First-principles data

elementary step CH₃OH* + * → CH₃O* + H* on tetragonal MoSi₂(112) with Si termination | RPBE//rev-vdW-DF2 (remark: not checked against measurements) | reaction energy with each species adsorbed separately: -1.35 eV
amorphous mixed oxide of indium, gallium and zinc in the atomic proportions 1:1:4, O atom (neighbours Zn at 1.95 Å (which has 3 O), Zn at 1.95 Å (4 O), In at 2.17 Å (5 O), In at 2.29 Å (5 O); 3.07 Å from the defect) at an O vacancy holding one H (charge +1; as H on metal; the missing O was bonded to 4 Zn; nearest metals Zn at 1.9 Å, Zn at 2.1 Å, Zn at 2.4 Å, Zn at 2.8 Å and Zn at 2.9 Å) | r2SCAN ΔSCF (remark: not checked against measurements; a learned potential made the glass; without the cell's charged background, about 0.2 eV higher per unit of positive charge) | O 1s core-level binding energy shift relative to the O average in the defect-free film: 0.74 eV
a Si dangling bond (backed by two N and one O) near the interface of Si4O5N2 on Si(001), 1.9 Å into the amorphous Si4O5N2 from interface 1, total charge 0, reaction: Si-H + NH3 → Si-NH2 + H2 | r2SCAN+rVV10 (remark: one path at one site in one model; an end point may not be fully relaxed; the path dips below its start; not checked against measurements) | reaction energy ΔEr (EFS − EIS): -0.12 eV
As-doped 2H-MoSe₂ (P63/mmc) with 2.08% of Se sites substituted (6.7×10²⁰ cm⁻³), bulk layered crystal, periodic array of neutral dopants, at the undoped r2SCAN+rVV10 lattice, no spin-orbit coupling | TASK on r2SCAN+rVV10 geometries (remark: the same calculation in HSE06 missed its lab check; the sampled k-points may miss some valleys) | hole effective mass from the plasma frequency: 0.987 m0 | unscreened Drude plasma energy: 0.969 eV